DFT results

* Zn2SeS in P3m1, 4 + 4 superlattice: r2SCAN hole mass (harmonic mean over directions) 0.422 m_e
* scandium niobate (ScNbO₄) in Cmmm: r2SCAN hole mass (harmonic mean over directions) 2.034 m_e
* half-Heusler ZrNiGe in F4̄3m: PBE hole mass (harmonic mean over directions) 0.613 m_e
* CsSnIClBr in Pmm2, 2 + 2 superlattice: r2SCAN hole mass (harmonic mean over directions) 0.107 m_e
* SnGeSeTe in Pm: LDA hole mass (harmonic mean over directions) 0.351 m_e
* InGaPAs in Pmm2, superlattice with 3/3 periodicity: PBEsol hole mass (harmonic mean over directions) 0.078 m_e, shear modulus (Hill average) 36.38 GPa, Young's modulus (Hill average) 92.61 GPa, Poisson's ratio (Hill average) 0.273, Vickers hardness (empirical estimate) 5.494 GPa, longitudinal speed of sound in a polycrystal 4.809 km/s
* Mg₃Zn₃S₂Se₄ in P4̄m2, superlattice with 1/1 periodicity: PBEsol hole mass (harmonic mean over directions) 0.438 m_e
* Li₂SrTa₂O₇ in I4/mmm: PBEsol hole mass (harmonic mean over directions) 1.520 m_e
* NaBiTe2 in I41/amd: PBEsol (remark: doubtful) hole mass (harmonic mean over directions) 0.665 m_e
* HfTiSi₂O₈ in Cmmm, superlattice with 2/2 periodicity: PBEsol hole mass (harmonic mean over directions) 1.778 m_e
* yttrium orthoaluminate (YAlO₃) in R3̄c: BLYP hole mass (harmonic mean over directions) 0.969 m_e
* SrSe₂ in I4/mmm: PBEsol hole mass (harmonic mean over directions) 0.636 m_e